Computed values

When Cu2InBTe4 (I-4, tetragonal) is calculated with DFT-PBEsol, the bulk modulus is 62 GPa.
We ran DFT-r2SCAN on K2Mg2SbP (P21/m, monoclinic) (2/2 superlattice) and found that its formation energy is -0.76 eV/atom.